First-principles data

Within PBEsol, Ti-alloyed polar Pca2₁ Hf0.5Zr0.5O2 with Ti on 6.25% of cation sites (film orientation (001), biaxial strain +1%, alloy model: one Hf15Zr15Ti2O64 SQS, domain state: single, tensor axes: 1 = long axis, 3 = P direction from the fluorite reference) (remark: not checked against measurements) is found to have an effective piezoelectric coefficient d33,f of a clamped film along the film normal of -6.17 pm/V.

wz-AlN with a cation-site Sc concentration of 41.7% ((0001) film, -3% biaxial strain, one Al28Sc20N48 SQS, single-domain) was studied in LDA (remark: not checked against measurements), where its effective piezoelectric coefficient d33,f of a clamped film along the film normal equals 8.68 pm/V.

Within PBEsol, wz-Al0.75Sc0.25N with a cation-site Ga concentration of 8.33% ((0001) film, 0% biaxial strain, one Al32Sc12Ga4N48 SQS, single-domain) (remark: the same calculation in r2SCAN+rVV10 missed its lab check) is found to have an effective piezoelectric coefficient d33,f of a clamped film along the film normal of 9.51 pm/V.

polar orthorhombic (Pca21) Hf0.5Zr0.5O2 ((001) film at -3% biaxial strain, one quasi-random Hf16Zr16O64 cell, single domain, axis 1 the long one and 3 along the polarization as counted from fluorite) was studied in r2SCAN+rVV10 (remark: not checked against measurements; functionals disagree widely), where its effective piezoelectric coefficient d33,f of a clamped film along the film normal equals -1.26 pm/V.

Within r²SCAN, wurtzite GaN with La on 33.3% of the cation sites ((0001) film at -1% biaxial strain, one quasi-random Ga32La16N48 cell, single domain) (remark: the same calculation in r2SCAN+rVV10 missed its lab check) is found to have an effective piezoelectric coefficient d33,f of a clamped film along the film normal of 2.88 pm/V.

Within PBEsol, wz-ZnO with a cation-site Be concentration of 8.33% ((0001) film, -3% biaxial strain, one Zn44Be4O48 SQS, single-domain) (remark: the same calculation in r2SCAN+rVV10 missed its lab check) is found to have an effective piezoelectric coefficient d33,f of a clamped film along the film normal of 3.09 pm/V.

polar orthorhombic (Pca21) ZrO2 with Al on 6.25% of the cation sites and compensating vacancies on 1.56% of the O sites (film orientation (001), biaxial strain -2%, alloy model: one Zr30Al2O63 SQS, domain state: single, tensor axes: 1 = long axis, 3 = P direction from the fluorite reference) was studied in r²SCAN (remark: not checked against measurements; functionals disagree widely), where its effective piezoelectric coefficient d33,f of a clamped film along the film normal equals -2.97 pm/V.

polar orthorhombic (Pca21) Hf0.5Zr0.5O2 with Ca on 6.25% of the cation sites and compensating vacancies on 3.12% of the O sites ((001) film at -2% biaxial strain, one quasi-random Hf15Zr15Ca2O62 cell, single domain, axis 1 the long one and 3 along the polarization as counted from fluorite) was studied in r²SCAN (remark: not checked against measurements), where its effective piezoelectric coefficient d33,f of a clamped film along the film normal equals -1.12 pm/V.

Within r²SCAN, ZrO2 in the polar orthorhombic Pca2_1 phase (single-domain (101) epitaxial film at +2% in-plane biaxial strain, 1 ∥ long axis, 3 ∥ polarization defined relative to the fluorite phase) (remark: not checked against measurements) is found to have an effective piezoelectric coefficient d33,f of a clamped film along the film normal of -3.15 pm/V.

polar orthorhombic Hf0.5Zr0.5O2 doped with 6.25% Al (cation-site basis) with both compensating (1.56%) and uncompensated (3.12%) vacancies on the O sites (at zero stress, single quasirandom Hf15Zr15Al2O61 supercell without domain walls, tensor axes: 1 long axis, 3 along P (P = 0 in fluorite)) was studied in r2SCAN+rVV10 (remark: not checked against measurements), where its piezoelectric strain coefficient d33,f of a laterally clamped film, along c equals -4.62 pm/V.

Within r²SCAN, polar orthorhombic (Pca21) Hf0.5Zr0.5O2 with Gd on 6.25% of the cation sites and compensating vacancies on 1.56% of the O sites (film orientation (111), biaxial strain +2%, alloy model: one Hf15Zr15Gd2O63 SQS, domain state: single, tensor axes: 1 = long axis, 3 = P direction from the fluorite reference) (remark: not checked against measurements) is found to have an effective piezoelectric coefficient d33,f of a clamped film along the film normal of -0.38 pm/V.

Within r2SCAN+rVV10, Si-doped wurtzite Al0.75Sc0.25N with Si on 6.25% of cation sites and charge-compensating vacancies on 2.08% of cation sites ((0001) film, -2% biaxial strain, one Al32Sc12Si3N48 SQS, single-domain) (remark: this method missed its lab check) is found to have an effective piezoelectric coefficient d33,f of a clamped film along the film normal of 5.82 pm/V.